Calculated properties

We ran DFT (PBEsol) on perovskite GaYO3 (Pnma) and found that its average electron effective mass is 0.46 m₀. We ran rVV10 on a copper dopant on a zinc site (Cu(Zn)) (8-fold site) in Zn4Mg6Ba (P-6m2) (substituted fraction x = 1/12) and found that its electronic density of states near the Fermi level (within about 0.4 eV) is 0.436 states/eV per atom. When the (010) surface plane of CoCr2C (Pnma) (thickness t = 9.7 Å) is calculated with DFT (PBEsol), the electron work function is 3.66 eV. When the (001) surface plane of PtCaSi (P213) (thickness t = 12.6 Å) is calculated with HSE06 hybrid DFT, the electron work function is 3.79 eV. When rock-salt InAs (Fm-3m) is calculated with TM (remark: doubtful), the electronic density of states near the Fermi level (within about 0.4 eV) is 0.550 states/eV per atom. When the (110) surface plane of AuUCsTe3 (Cmcm) (thickness t = 4.2 Å) is calculated with HSE06 hybrid DFT (remark: doubtful: this k-mesh is coarse for a metal), the ionization potential is 4.72 eV. When the (11-20) surface plane of AlB3N4 (R3m) (thickness t = 6.7 Å) is calculated with HSE12 (remark: doubtful: it includes the strain energy of another functional's geometry), the surface energy σ is 1.51 J m⁻². When Cu3Se2Cl2 (I213) is calculated with PBEsol+DMFT, the computed energy band gap is 0.00 eV. When P2Te3 (C2/m) is calculated with rVV10, the lattice parameter a is 6.955 angstrom, the unit-cell edge length b is 4.017 angstrom, the c-axis lattice parameter is 9.993 angstrom, the D_calc is 5.437 g cm⁻³, the nearest-neighbor distance averaged over all atoms is 2.823 angstrom and the average distance from P to its 6 nearest neighbors is 2.867 angstrom. When Ag substituting for Zn (next to 4 Pt and 4 Zn) in ZrPtZn2 (F-43m) (1 in 16) is calculated with PET-OMat-S (machine-learned potential), the substitutional energy is 0.59 eV. We ran r2SCAN meta-GGA on bismuth selenide (Bi2Se3) (P-1) and found that its lattice parameter a is 4.165 angstrom, its unit-cell edge length b is 7.393 angstrom and its c-axis lattice parameter is 10.38 angstrom. We ran CAM-B3LYP on Sb4Te3 (R-3m) (remark: doubtful) and found that its computed largest spacing between adjacent energy levels near the Fermi level is 2.109 eV and its computed ε(lowest unoccupied) − ε(highest occupied) is 2.109 eV.